Calculated properties

MgPb (space group Pmma), under biaxial strain of +3% in the (001) plane, other dimensions fixed
functional: EAM (force field)
remark: doubtful: it relaxed to a cell whose proportions differ from the given one's by over 8%
strain energy Es: 12.60 meV atom⁻¹
average in-plane stress (tensile positive): 2.420 GPa

Sn7Si5 (space group P3m1), -1% equibiaxial strain in (0001)
functional: DFT (PBE)
remark: doubtful
strain energy Es: 1.941 meV atom⁻¹

SiGe (space group P3m1), uniaxial [11-20] strain of +1.2%
functional: DFT (PBEsol)
strain energy Es: 1.377 meV atom⁻¹
applied uniaxial stress (σ > 0 for tension): 1.709 GPa

Ba4BiAs (space group Cmcm), under biaxial strain of +2.25% in the (100) plane, other dimensions fixed
functional: DFT (PBE)
remark: doubtful
strain energy Es: 7.509 meV atom⁻¹